When Cs1 Rh1 Se2 (space group P-3m1, No. 164) is calculated with HISS, the calculated minimum vertical band gap is 2.526 eV. We ran r²SCAN on the (010) surface plane of ordered Cs0.2Rb0.8Br (space group Immm, No. 71) (10.4 Å thin film) and found that its calculated minimum vertical band gap is 4.944 eV. When ordered HfSe1.5Te0.5 (space group Pm, No. 6) is calculated with mBEEF, the calculated minimum vertical band gap is 0.369 eV. When the (010) surface of In2Ga2N3As (space group Cm) (5.1 Å film) is calculated with HSE06, the calculated minimum vertical band gap is 1.265 eV. We ran HSE06 on the (110) surface plane of Ba4 Br4 Ge1 (space group C2/m, No. 12) (13.5 Å thin film) and found that its calculated minimum vertical band gap is 1.055 eV. When Rb2 Se2 Te1 (space group Cmc2_1, No. 36) is calculated with PBEsol, the calculated minimum vertical band gap is 0.867 eV. We ran HSE06 on the (010) surface plane of Se3 Tl2 (space group C2/c, No. 15) (6.3 Å thin film) and found that its calculated minimum vertical band gap is 1.515 eV. When a 2D slab of Ge1 Te1 (space group P2_12_12_1, No. 19) (1 layer thick) is calculated with HSE03, the calculated minimum vertical band gap is 1.794 eV.